r²SCAN gives WN2 [P-6m2] a density of 12.32 g/cm³, an energy above competing phases of 108 meV/atom and a cohesive energy of 6.21 eV/atom. Measurements on WN2 (phase not stated) find a density of 7.7 g/cm³ (298 K).

r2SCAN+rVV10 gives Cu2PdCl4 [P21/c] a density of 4.46 g/cm³, an energy above competing phases of 22 meV/atom and a cohesive energy of 3.23 eV/atom.

r²SCAN gives RuInGa2 [Pmn2_1] a density of 7.69 g/cm³, an energy above competing phases of 12 meV/atom and a cohesive energy of 3.93 eV/atom.

r2SCAN+U predicts that ZnNi2Co2O5 [Immm] has a density of 6.67 g/cm³ and an energy above competing phases of 27 meV/atom.

GGA-PBE predicts that orthorhombic BaBr2 has a density of 4.64 g/cm³, an energy above competing phases of 18 meV/atom and a cohesive energy of 3.79 eV/atom. As measured, it has a density of 4.78 g/cm³ (printed as specific gravity) and a cohesive energy of 4.04 eV per atom (heats of formation).

r2SCAN+U predicts that Ni2FeSbO6 [R3] has a density of 6.16 g/cm³ and an energy above competing phases of 23 meV/atom.

r²SCAN predicts that Ca2AuSb [Fm-3m] has a density of 6.30 g/cm³ and an energy above competing phases of 21 meV/atom.

r²SCAN predicts that Pd4Pt8Te5 [I4/mmm] has a density of 13.43 g/cm³, a cohesive energy of 4.41 eV/atom and a states at Fermi level of 0.48 per eV per atom.

r²SCAN predicts that V3Re5B4 [Pm] has a density of 14.10 g/cm³, an energy above competing phases of 29 meV/atom, a cohesive energy of 6.88 eV/atom and a states at Fermi level of 0.52 per eV per atom.

r²SCAN gives HfB6 [Pm-3m] a density of 6.18 g/cm³, an energy above competing phases of 549 meV/atom, a cohesive energy of 6.13 eV/atom and a states at Fermi level of 0.20 per eV per atom.

r²SCAN gives LaAu2Cd [Fm-3m] a density of 11.56 g/cm³, a cohesive energy of 3.66 eV/atom and a states at Fermi level of 0.80 per eV per atom.

r2SCAN+rVV10 predicts that Cs2Hg6Te7 [P42nm] (no spin) has a density of 7.11 g/cm³ and a cohesive energy of 2.01 eV/atom.